## Zr3S3Se2Te (Cm), ε_biax = -4.5% in the (001) plane, all other strains zero
GFN1-xTB (tight binding) results
calculated band-gap energy: 0.0 eV

## Ni5AgIn9 (P31m)
BEEF-vdW results
calculated band-gap energy: 0.0 eV

## MoSiO2 (P3m1), at a pressure of 1 GPa
PBEsol+DMFT results
calculated band-gap energy: 0.0 eV

## Ca3Sc3Si2TaO14 (P321)
SCAN+rVV10 results
calculated band-gap energy: 4.9 eV

## TlC4O2F2 (P-1)
B3PW91 results
calculated band-gap energy: 4.3 eV

## Pd2BiTe (P-6m2), uniaxial strain ∥ [1-100]: -2.4%
HSE results
calculated band-gap energy: 0.0 eV

## Y4PdAu2Zn (R-3m)
PBEsol+DMFT results
calculated band-gap energy: 0.0 eV

## Cs2KRhCl6 (Fm-3m)
HSE results
calculated band-gap energy: 3.4 eV

## LaAl2 (Fd-3m), in the unit cell of GdAl2
revTPSS results
calculated band-gap energy: 0.0 eV
experiment: unstrained LaAl2 (Fd-3m): band gap 0 eV (a metal, no gap)

## Sr2MoAgO6 (C2/m), in the unit cell of Ba2MoAgO6
GGA-PBEsol results
calculated band-gap energy: 0.0 eV

## C4H12Si (Pnma), at a pressure of 4 GPa
non-SCC DFTB+LJ (tight binding) results
calculated band-gap energy: 13.3 eV

## Cu2ZnSnS2Se2 (Fmm2)
CAM-B3LYP results
calculated band-gap energy: 3.5 eV